Computed values

Within DFT-PBEsol, the indium interstitial (In<sub>i</sub>) in ferroelectric orthorhombic hafnium oxide (in the lowest form on its migration path) (remark: a rival form or path lies close; not checked against measurements) is found to have a lowest of the three principal elastic dipole components, charge +1, Fermi level pinned to the VBM (positive = lattice dilation) of 18.4 eV, a middle of the three eigenvalues of the elastic dipole P, charge state q = +1, Fermi level pinned at the VBM, P > 0 for expansion of 28.4 eV and a largest elastic dipole eigenvalue at charge +1, Fermi energy at the valence-band maximum (positive if the lattice expands) of 32.6 eV.

Within DFT-r2SCAN, Ta on Ge's site in diamond-cubic Ge [Fd-3m] (in its lowest form at each charge) is found to have a defect relaxation volume for q = 0 of 9.4 Å^3, a lowest (most negative or least positive) strain derivative of the formation energy among defect orientations, (001) biaxial tension, q = 0 of -66 meV/%, a largest (most positive or least negative) strain derivative of the formation energy among defect orientations, (001) biaxial tension, q = 0 of -31 meV/%, a minimum ∂E<sub>form</sub>/∂ε over orientations, uniaxial tension along [110] with lateral relaxation, charge state 0 of -32 meV/% and a strain derivative of the defect formation energy for uniaxial stress along [110] (tensile strain positive), charge state 0, maximum over defect orientations of -15 meV/%.

The titanium interstitial (Ti<sub>i</sub>) in silicon (charge +1, spin 3/2, about Td symmetry, nucleus: Si with 4 Si at 2.36 Å, 8.06 Å from the atom with the most spin, mean of 24 alike) was studied in DD-PBE0 on HSE06 geometries, where its spin density integrated over the atom's Voronoi cell equals 0.003 electrons.

An In atom (bonded to 4 O and 1 H; to 5 O without the defect; 2.01 Å from the defect) at an O vacancy holding one H (charge +1; as H on metal; the missing O was bonded to 1 In and 2 Zn; nearest metals Zn at 2.0 Å, In at 2.1 Å, Zn at 2.3 Å, Ga at 2.8 Å and Ga at 3.0 Å) in InGaZnO<sub>4</sub> (amorphous) was studied in LAK on r2SCAN geometries (remark: such values missed their lab check, which had only other elements; a learned potential made the glass), where its ¹¹⁵In nuclear quadrupole coupling constant (C_Q) equals -168 MHz.

Within LAK on r2SCAN geometries, an O atom (bonded to 1 Ga and 2 Zn; 3.53 Å from the defect) at an O vacancy (charge 0; the missing O was bonded to 2 Ga and 2 Zn; nearest metals Ga at 1.6 Å, Ga at 1.7 Å, Zn at 2.6 Å, Zn at 2.8 Å and Zn at 3.3 Å) in a-Ga-Zn-O (cation ratio Ga:Zn = 1:2) (remark: such values missed their lab check; a learned potential made the glass; includes a lasting rearrangement of the glass) is found to have a C_Q (e²qQ/h) of ¹⁷O of 3.63 MHz.

Within HSE06 + Boltzmann transport with a constant mean free path, orthorhombic LiRh<sub>3</sub> [Imm2, no. 44] (r2SCAN structure, axes a < c < b) (remark: not checked against measurements) is found to have a three-axis average of the transverse orbital MR at a field-mean free path product of 100 T nm of 0.93 %, a three-axis average of the transverse orbital MR at a field-mean free path product of 1000 T nm of 31 %, a longitudinal orbital MR (three-axis average, field × mean free path = 100 T nm) of 0.18 % and a longitudinal orbital MR (three-axis average, field × mean free path = 1000 T nm) of 5.5 %.

The etch step PF3(g) → F (on 1 Ti) + PF2 (on 1 O and 1 Ti) (PF3 breaking its P-F bond) on bare rutile TiO2(110) (1.15 nm² cell) was studied in RPBE//r2SCAN+rVV10 (remark: not checked against measurements; sensitive to the slab's thickness), where its energy barrier from the adsorbed state equals 0.90 eV, its saddle-point energy relative to the separated reactants equals 1.18 eV, its E<sub>a</sub>,rev equals 1.72 eV and its overall barrier (largest rise from any state to a later one) equals 1.18 eV.

Within DFT-HSE06, Nb-doped t-Hf<sub>0.5</sub>Zr<sub>0.5</sub>O<sub>2</sub> (P42/nmc) with 12.5% of cation sites substituted and 3.12% of cation sites vacant for charge compensation (stress-free, one quasi-random Zr14Hf13Nb4O64 cell) (remark: the same calculation in r2SCAN+rVV10 missed its lab check; the tetragonal cell is distorted, and is tetragonal only on average; linear only in small fields) is found to have a mean static dielectric constant at fixed strain of 51.5, an ε<sub>min</sub>^S (static, smallest principal value) of 20.5, an ε<sub>2</sub>^S (static, ε<sub>1</sub>^S ≤ ε<sub>2</sub>^S ≤ ε<sub>3</sub>^S, principal values) of 44.8 and an ε<sub>max</sub>^S (static, largest principal value) of 89.1.

Within harmonic transition-state theory on rev-vdW-DF2, the splitting of adsorbed CHNH<sub>2</sub> into adsorbed CHNH and one hydrogen adatom on the nitrogen-terminated (10-11) plane of epsilon-phase TaN (remark: this method missed its lab check on barriers) is found to have a log10 k<sub>f</sub>(200 °C) in s⁻¹ of 6.3, a log10 k<sub>f</sub>(300 °C) in s⁻¹ of 7.4, a log10 k<sub>f</sub>(400 °C) in s⁻¹ of 8.2 and a log10(k<sub>rev</sub>/s⁻¹) at 300 °C, per site at unit coverages of -5.1.

Within r2SCAN-D4/SMD//B3LYP-D4, HF attack on a Ge(OH)<sub>3</sub>-SnH<sub>3</sub> cluster representing GeSn with Ge–Sn bond rupture in aqueous medium (3 further explicit waters, etchant at 1 mol/L, associative path) (remark: this method missed its lab check) is found to have a Gibbs free energy of activation ΔG‡ at 25 °C for the greatest climb from the reactants or any previously reached minimum of 117.5 kJ mol⁻¹ and a lg(k/s⁻¹) per bond from Eyring theory at 25 °C and c(etchant) = 1 mol/L of -7.8.

the reaction SiH3Cl* → SiH2Cl* + H* on Si-terminated tetragonal MoSi2(112) was studied in rev-vdW-DF2 (remark: this method missed its lab check), where its activation energy from the adsorbed reactant equals 0.33 eV and its energy of the activated complex relative to the reactant in the gas phase equals -0.01 eV.

Within r2SCAN+rVV10, a bilayer of GaSe-type Ga2SSe (Se-Ga-Ga-S from the bottom) on H-MoTe2 with its upper layer shifted 1/6 of the cell's long diagonal from AbA AbbA stacking (sites lettered from the bottom, anions in capitals, strained to a common lattice, AbA BccB is at 1/3) (remark: not checked against measurements) is found to have an energy relative to AbA BccB stacking of 44.37 meV per unit cell, a spacing of the atomic planes bounding the van der Waals gap of 3.815 Å and an electrostatic potential jump from the vacuum below to the vacuum above of -189.9 mV.

adsorbed CH<sub>3</sub>CHC(O)CCHCHC on Ir(111) was studied in r2SCAN+rVV10//rev-vdW-DF2 (remark: the same calculation in rev-vdW-DF2 missed its lab check), where its formation energy (gas-phase references: CH<sub>4</sub>, H<sub>2</sub>O, H<sub>2</sub>) equals 7.25 eV.

Within ωB97M-V without VV10//ωB97X-D3(BJ), gaseous MoCl(NH2) (name: amidochloromolybdenum) is found to have a permanent dipole moment (PDM) of 3.32 D.

Within DFT-r2SCAN, an O atom (bonded to 1 In, 1 Ga and 1 Zn; 2.86 Å from the defect) at interstitial H (charge +1; as a hydroxyl; nearest metals Ga at 2.5 Å, Zn at 2.6 Å, Zn at 2.6 Å, Ga at 2.7 Å and In at 2.7 Å) in amorphous indium gallium zinc oxide with an atomic ratio of In:Ga:Zn = 1:1:2 (remark: such values missed their lab check; a learned potential made the glass) is found to have a C_Q (e²qQ/h) of ¹⁷O of -2.92 MHz and a η<sub>Q</sub> of 0.72.

Within r2SCAN with spin–orbit coupling + Boltzmann transport with a constant relaxation time, hexagonal La<sub>7</sub>Rh<sub>3</sub> [P6<sub>3</sub>mc, no. 186] (r2SCAN structure) (remark: the same calculation in r2SCAN missed its lab check on Hall coefficients for a constant mean free path) is found to have an ordinary R<sub>H</sub> at 295 K (H ∥ a, low-field limit, negative if electron-like) of 3.88 ×10⁻¹⁰ m³/C, an ordinary weak-field Hall coefficient at 295 K with the field along the c axis (negative for electron-like carriers) of 2.08 ×10⁻¹⁰ m³/C and an ordinary Hall coefficient R<sub>0</sub> in the weak-field limit at 295 K, averaged over directions (negative for electron-like carriers) of 3.28 ×10⁻¹⁰ m³/C.

Within r2SCAN+rVV10, a surface Ti atom (bonded to 5 N, and to O of the adsorbate; 0.1 Å below the adsorbate-free surface's top heavy atom; one of 3 alike) beside intact adsorbed tricarbonyl(2,3-dimethylbutadiene)ruthenium on clean (100)-oriented TiN surface (coverage 0.86 per nm²) is found to have a minimum Ti–N bond length of 2.08 Å, a distance from Ti to its farthest bonded N neighbor of 2.15 Å and a Ti(surface)-O(adsorbate) bond distance of 2.14 Å.

the gas-phase reaction SiCl3OCH3 → SiHCl3 + HCHO was studied in r2SCAN-D4//PBE0-D3(BJ), where its ΔH_298K of reaction equals 204.6 kJ mol⁻¹.

An O atom (bonded to 2 In, 1 Ga and 1 Zn at 1.85 to 2.27 Å) in amorphous indium gallium zinc oxide with an atomic ratio of In:Ga:Zn = 2:1:1 (defect-free, quenched sample 7) was studied in LAK on r2SCAN geometries (remark: such values missed their lab check; a learned potential made the glass), where its C_Q (e²qQ/h) of ¹⁷O equals 1.13 MHz.

Within binary-encounter-Bethe (BEB) theory on Hartree-Fock orbitals with an ωB97M-V threshold, gaseous InH(OtBu) (name: (tert-butoxo)hydridoindium) (remark: not checked against measurements) is found to have a maximum total ionisation cross section by electron impact of 16.4 Å² and an incident electron energy at maximum ionization cross section of 78 eV.

Within DFT-r2SCAN, Ti at the Σ9 (114)[1-10] symmetric tilt grain boundary in bcc Mo (most stable site, one solute atom per 0.84 nm²) is found to have a shortest Ti-Mo distance from the solute of 2.70 Å, a Bader partial charge of the Ti impurity atom of 1.31 e and a Voronoi volume of the Ti solute of 19.7 Å^3.

hydrolysis of the Ge–Si bond in the SiGe cluster model Ge(SiH<sub>3</sub>)<sub>3</sub>-SiH<sub>3</sub> by H2O in aqueous solution (3 further explicit waters, in pure water, direct path with no adduct) was studied in ωB97M-V/C-PCM//B3LYP-D4 (remark: this method missed its lab check; ωB97M-V's barriers for Ge and SiGe are far above those from measured etch rates), where its Gibbs free energy of activation ΔG‡ at 25 °C for the greatest climb from the reactants or any previously reached minimum equals 224.1 kJ mol⁻¹ and its log10(k<sub>Eyring</sub>/s⁻¹) per bond at 25 °C in pure water equals -26.5.

Within optB88-vdW on rev-vdW-DF2 geometries, an ordered monolayer of the phosphonic acid C8H19O3P (R-PO(OH)2 → RPO3* + H2, R = octyl) on bare Cu(111) surface (remark: this kind of calculation missed its lab check; at one density or more, includes a rearrangement of the surface) is found to have a grafting density giving the lowest per-molecule energy (of 3.64, 4.55 and 5.21) of 4.55 molecules/nm².

Within DFT-PBEsol, rutile TiO2 with 1 Al for Ti and 1 Ta for Ti in 8 formula units (lowest arrangement found, (001) film at +2% biaxial strain, space group Cm, the ideal rutile cell's axes a ≤ b, single domain at 0 K and fixed strain) (remark: the same calculation in r2SCAN+rVV10 missed its lab check; the cell is polar, so this may be a frozen ferroelectric's response; undoped rutile TiO2 comes out much too soft) is found to have a through-thickness large-signal dielectric constant κ for a ±1 MV/cm field swing of 111, an out-of-plane induced polarization at 1 MV/cm (stiffer sense) of 9.29 μC/cm² and an energy-storage density W at 1 MV/cm normal to the film in the stiffer sense of 4.55 J/cm³.

Within PBEsol ΔSCF on r2SCAN+rVV10 geometries, a C atom (bonded to 3 H and C; C-C 1.53 Å) of intact adsorbed SiMe3(NEt2) on Ru(0001), with a quarter layer of O in hcp hollows (2×2) (coverage 0.99 per nm²) (remark: not checked against measurements) is found to have a core-level C 1s binding-energy shift (relative to C bonded to 3 H and C in gaseous SiMe3(NEt2), after adding the adsorbate-free surface's work function) of -0.77 eV.

the reaction of [Co(H<sub>2</sub>O)<sub>6</sub>]²⁺ with H<sub>2</sub>P<sub>2</sub>O<sub>7</sub>²⁻ in water to give [Co(H<sub>2</sub>P<sub>2</sub>O<sub>7</sub>)(H<sub>2</sub>O)<sub>4</sub>] and 2 H<sub>2</sub>O (ligand, in any protonation state: pyrophosphate) was studied in r2SCAN-D4/SMD//B3LYP-D4 with no outer waters (remark: the same calculation in ωB97M-V/SMD missed its lab check; the method's mean absolute error on like measurements is 8.8 log units), where its common logarithm of the equilibrium binding constant at 25 °C equals 13.0.

Indium at the magnesium position (In<sub>Mg</sub>) in magnesium oxide was studied in DFT-r2SCAN (remark: this charge state isn't settled), where its shortest In–O separation, defect charge 0 equals 2.26 Å and its off-center distance of the In dopant, charge state 0 equals 0.00 Å.

A Zn atom (neighbours O at 1.95, 1.97 and 2.01 Å; nearest metal Zn at 3.08 Å; 1.95 Å from the defect) with the most spin in its sphere at an O vacancy (charge +1; the missing O was bonded to 3 Zn; nearest metals Zn at 1.9 Å, Zn at 1.9 Å, Zn at 2.5 Å, Zn at 3.0 Å and Zn at 3.0 Å) in amorphous indium gallium zinc oxide with an atomic ratio of In:Ga:Zn = 1:1:4 was studied in DFT-r2SCAN (remark: a learned potential made the glass; it may ionize in a larger cell; this form is never the stable one in HSE06), where its s-like net spin within the atom's PAW radius equals 0.060 electrons, its p-electron spin moment of the atom within its PAW sphere equals 0.042 electrons and its d spin density integrated over the atom's PAW sphere equals 0.003 electrons.

Within RPBE on rescaled rev-vdW-DF2 geometries, a subsurface O interstitial in IrAl(110) (Al/Ir termination) (the most weakly bound atom of an adsorbed layer of 9.8 O atoms/nm² (5 per cell), with the others left on the surface, most stable site 2.15 to 4.3 Å deep) (remark: the same calculation in rev-vdW-DF2 missed its lab check on pure metals; a whole plane shifted sideways, so it may depend on the slab's size; metastable, as a structure with a displaced host atom lies lower) is found to have a ΔE relative to on-surface O of 3.45 eV.

Within transition-state theory on r2SCAN+rVV10, the reaction Mo(NtBu)2(NMe2)2 → Mo(NtBu)2(NMe2)* + NMe2* (Mo(NtBu)2(NMe2)2 = bis(tert-butylimido)bis(dimethylamido)molybdenum) at a full inhibitor layer of (dimethylamino)trimethylsilane (bound by SiMe3(NMe2) → SiC5H14N* + ½ H2; 2.0 per nm²), less one molecule per cell, on clean W(110) surface (1.48 nm² cell, gas at 10 Pa) (remark: not checked against measurements; an unconfirmed saddle; the inhibitors move aside, over an unknown barrier; the product can fall back, so it assumes a further step that takes 1 s; with estimated vibrations) is found to have a log10 of the net rate per site in s⁻¹ at 150 °C, for this reaction in the absence of competing ones of 2.9, a log10 of the net rate per site in s⁻¹ at 250 °C, for this reaction in the absence of competing ones of 2.3 and a log10 of the net rate per site in s⁻¹ at 350 °C, for this reaction in the absence of competing ones of 2.0.

wurtzite Al<sub>0.67</sub>Sc<sub>0.33</sub>N doped with 8.33% La on the cation sites ((0001) film at +3% biaxial strain, one quasi-random Al28Sc16La4N48 cell) was studied in r2SCAN+rVV10, where its effective coordination number of aluminum equals 4.0, its mean bond length of aluminum atoms equals 1.940 Å, its effective coordination number of scandium equals 4.2, its mean bond length of scandium atoms equals 2.123 Å, its effective coordination number of lanthanum equals 4.3 and its mean bond length of lanthanum atoms equals 2.373 Å.

Within DFT-r2SCAN, cubic gallium arsenide [F-43m, no. 216] (in tension along [110], other stresses relaxed) is found to have a Ga-As bond length (most elongated bond of this type) under a tensile strain of 12.5% of 2.584 Å, a Ga-As bond length (most elongated bond of this type) under a tensile strain of 15% of 2.613 Å, a Ga-As bond length (most elongated bond of this type) under a tensile strain of 17.5% of 2.643 Å, a Ga-As bond length (most elongated bond of this type) under a tensile strain of 20% of 2.674 Å, a Ga-As bond length (most elongated bond of this type) under a tensile strain of 22.5% of 2.705 Å and a Ga-As bond length (most elongated bond of this type) under a tensile strain of 25% of 2.730 Å.